DFT results

formula; space group; functional; remark; result
Ta3Br7; Cmce; optB88-vdW//rev-vdW-DF2; not checked against measurements; harmonic formation enthalpy at 298 K relative to solid Ta and gaseous Br2 at 1 bar -1.156 eV/atom
NiB; Cmcm; r2SCAN+rVV10//rev-vdW-DF2; not checked against measurements; heat of formation at 298 K from harmonic phonons -0.265 eV/atom